Computed values

β-Si3N4(0001) surface with 6.0 NH2/nm² and 6.0 NH/nm², reaction N-SiH2(NEt2)* + NH2 → N-SiH2(NEtCHMe)* + NH3 (hydrogen abstraction by a radical; following N-H* + SiH2(NEt2)2 → N-SiH2(NEt2)* + HNEt2; the grafted Si is bonded to one NH of the surface), 1.50 nm² cell
functional: HSE06-D3(BJ)//r2SCAN+rVV10 with a CCSD(T) cluster correction
remark: not checked against measurements
transition-state energy above the adsorbed reactants: 0.20 eV
saddle-point energy relative to the reactant asymptote: 0.23 eV
back-reaction barrier from the surface-bound products: 1.05 eV
largest energy rise from any state to any later state along the reaction coordinate, including product desorption: 0.23 eV

a free-standing (110) film of 6 cation layers cut from rutile (P42/mnm) TiO2, 2×1 cell, bare, doped with 1 Zn for Ti and 1 O vacancy per 38 Å² cell, dopants in the second cation layer
functional: PBEsol on r2SCAN+rVV10 geometries
remark: not checked against measurements
solution energy (taking up wurtzite ZnO and giving off rutile TiO2): 1.755 eV per Zn
change in vacuum-level offset upon doping (face nearer the dopants minus far face): 0.45 eV

the reaction SiF2N(CH3)2* → SiFN(CH3)2* + F* on Si/Ti-terminated Ti5Si3(0001)
functional: harmonic transition-state theory on r2SCAN+rVV10//rev-vdW-DF2
remark: the same calculation in rev-vdW-DF2 missed its lab check on barriers; run without spin, with rev-vdW-DF2's change with spin added; the program warned about an electronic state; the barrier may be too low, as DFT didn't follow the whole path
log10 of the rate constant of the forward reaction in s⁻¹ at 200 °C: 5.6
log10 of the rate constant of the forward reaction in s⁻¹ at 300 °C: 6.9
log10 of the rate constant of the forward reaction in s⁻¹ at 400 °C: 7.8
log10 of the reverse reaction rate per site in s⁻¹ at unit coverages and 300 °C: -0.7

AlH2Cp adsorbed on Al/Cu-terminated θ-CuAl2(101)
functional: detailed balance with unit sticking on r2SCAN+rVV10//rev-vdW-DF2
remark: the same calculation in rev-vdW-DF2 missed its lab check on binding energies
log10 of the thermal desorption rate constant k_des in s⁻¹ at 200 °C: -1.3
log10 of the thermal desorption rate constant k_des in s⁻¹ at 300 °C: 2.0
log10 of the thermal desorption rate constant k_des in s⁻¹ at 400 °C: 4.2

free-standing (101) slab of tetragonal (P42/nmc) Hf0.5Zr0.5O2 with 6 cation layers, indexed on a 3.6 × 3.6 × 5.2 Å cell, Hf and Zr in alternate planes, with 2 H2O taken up on each face, doped with 1 Ge for Hf per 45 Å² cell, dopants in the middle layers
functional: PBEsol on r2SCAN+rVV10 geometries
remark: not checked against measurements
reaction energy for Ge doping that consumes rutile GeO2 and yields monoclinic HfO2: 0.115 eV per Ge

amorphous indium-zinc oxide (1:2 In:Zn), In atom (neighbours O at 2.07, 2.15, 2.17, 2.17 and 2.24 Å; nearest metal Zn at 2.85 Å; 4.38 Å from the defect) at an O vacancy with one H 2.0 Å away (charge 0; as H on metal; the missing O was bonded to 2 In and 2 Zn; the metals nearest to the vacant site are Zn at 1.9 Å, In at 2.0 Å, In at 2.2 Å, Zn at 3.0 Å and Zn at 3.3 Å)
functional: LAK on r2SCAN geometries
remark: not checked against measurements; a learned potential made the glass; it may ionize in a larger cell; the isotropic part lacks core polarization; this form is never the stable one in HSE06
isotropic hyperfine interaction with the indium-115 nucleus: 25.8 MHz
smallest-magnitude principal value of the ¹¹⁵In hyperfine tensor: 24.7 MHz
middle eigenvalue of the In-115 hyperfine matrix (ordered by magnitude): 25.1 MHz
largest-magnitude principal value of the ¹¹⁵In hyperfine tensor: 27.7 MHz

the reaction RuO(chd)* → Ru(chd)* + O* on Ru(10-11), chd: 1,3-cyclohexadiene
functional: harmonic transition-state theory on rev-vdW-DF2
remark: this method missed its lab check on barriers; an adsorbate's ring lies on the surface, and has nearly left its metal
log10 of the reverse reaction rate per site in s⁻¹ at unit coverages and 300 °C: 7.3

amorphous multicomponent oxide with In, Ga and Zn cations in a mole ratio of 2:1:3, metal atom (of those within 4 Å) whose 1s level changes most at interstitial H (charge +1)
functional: HSE06 ΔSCF on r2SCAN geometries
remark: not checked against measurements; a learned potential made the glass; some sites include a lasting rearrangement of the glass
Ga 2p XPS BE shift variability between sites where the probed atom is Ga (1 SD, n = 4): 0.22 eV
In 3d XPS BE shift variability between sites where the probed atom is In (1 SD, n = 12): 0.34 eV

SrHfO3 perovskite (1 In replacing Hf, 1 H interstitial, 8-f.u. cell), lowest arrangement found, stress-free, space group P1
functional: PBEsol
remark: not checked against measurements
lowest optical phonon frequency at q = 0 (41-atom cell, no non-analytic correction): 67 1/cm
highest zone-centre optical phonon frequency in the 41-atom cell without LO-TO splitting: 3169 1/cm

isolated He atom on free-standing pristine single-layer 1H-MoTe2
functional: transition-state theory on r2SCAN+rVV10
remark: not checked against measurements; rough, by a factor of ten or more; no tunnelling
log10 k (through-sheet barrier-crossing rate k in s⁻¹ per opening, from gas at 1 bar, 25 °C): -57.5
log10(prefactor/s⁻¹) for single-pore barrier crossing from the gas (p = 1 bar, T = 25 °C): 6.1
log10 k (through-sheet barrier-crossing rate k in s⁻¹ per opening, from gas at 1 bar, 400 °C): -21.7
log10(prefactor/s⁻¹) for single-pore barrier crossing from the gas (p = 1 bar, T = 400 °C): 6.5

the gas-phase protolysis Pt(MeCp)(CH3)Cl2 + HCl → Pt(MeCp)Cl3 + CH4
functional: ωB97M-V//ωB97X-D3(BJ)
remark: this method missed its lab check on activation energies
enthalpy of the singlet transition state for step 1 of 2 relative to the separated reactants at 298 K: 160.2 kJ mol⁻¹

interstitial Ta in amorphous Ir45Ta55, relaxed from the largest voids, mean over sites
functional: RPBE on r2SCAN geometries
remark: not checked against measurements; a learned potential made the glass
insertion energy relative to bulk Ta: 0.46 eV

(110) face of silicon whose topmost atoms each carry a single hydrogen atom, surface Si atom (bonded to H and 2 Si, and to O of the adsorbate; 1.3 Å above the adsorbate-free surface's top heavy atom) beside reacted H2O2 (split into 2 × OH (on Si)), coverage 0.80 per nm²
functional: HSE06 ΔSCF on r2SCAN+rVV10 geometries
remark: other products may be lower
Si 2p3/2 core ionization energy (relative to the vacuum level of the surface with no adsorbate, calibrated using one experimental peak): 105.33 eV
Si 2p3/2 BE shift from the substrate signal: 1.37 eV

α-cristobalite SiO2(101) surface with 4.9 single silanol groups per nm², band of the symmetric N-H stretch of weakly hydrogen-bonded NH2 bonded to N (mixed with the N-H stretch of NH bonded to Mo and N; one mode per cell) at the reacting site after the step O-MoCl4* + N2H4 → O-MoCl3(NHNH2)* + HCl (earlier: MoCl5 binds at O-H and loses Cl as HCl), 1.6 nm² cell
functional: r2SCAN+rVV10
remark: the product may have lower forms
mean bond distance of the stretching bonds: 1.014 Å
Cartesian interatomic force constant along the bond: 41.3 eV/Å²
relative contribution of the named vibration to the band: 77 %
dHB(H···O): 2.31 Å

O interstitial near the o-Hf0.5Zr0.5O2(100)/a-SiO2 interface, 0.4 Å into the orthorhombic Hf0.5Zr0.5O2 from interface 2, bonded to 1 Hf + 1 Si + 1 Zr at charge +2, bonded to 1 Hf + 1 Si + 1 Zr at charge -2
functional: HISS
remark: one site in one model; the defect moves or rebonds away from this site; the same calculation in HSE06 missed its lab check
ε(+1/0) − E_VBM (orthorhombic Hf0.5Zr0.5O2): 2.03 eV
ε(0/-2) − E_VBM (orthorhombic Hf0.5Zr0.5O2): 3.02 eV

a regular Si-O bond near the interface of SiO2 on GaN(1-100), 1.3 Å into the amorphous SiO2 from interface 1, total charge 0, reaction: Si-O + HF → Si-F + H-O
functional: r2SCAN+rVV10
remark: one path at one site in one model; not checked against measurements
ΔEIS vs. neutral site + HF(g): -0.21 eV
energy of the transition state with respect to the neutral site plus free HF: 1.43 eV
final-state energy on the reaction path, measured from the unreacted neutral site and isolated HF: 0.67 eV